Calculated properties

Formula	Space group	Case	Method	Orientationally averaged κ$_{ph}$ at room temperature from the BTE with HSE06 force constants [W m-1 K-1]	Smallest principal value of the HSE06 BTE lattice thermal conductivity tensor at room temperature [W m-1 K-1]	Ratio of largest to smallest principal lattice thermal conductivity at room temperature from the phonon Boltzmann equation at the HSE06 level	Average fractional linewidth Γ/ω at room temperature from the HSE06 phonon BTE [%]	Relative coherence contribution to the lattice thermal conductivity at room temperature (BTE, HSE06) [%]	Directionally averaged HSE06 κ$_L$ at room temperature with 20 nm grains [W m-1 K-1]
ZnTiNb2O8	C2/c	temperature: 300, grain: 20	Boltzmann equation in the hybrid HSE06	3.75	2.62	1.77	3.04	19.52	2.22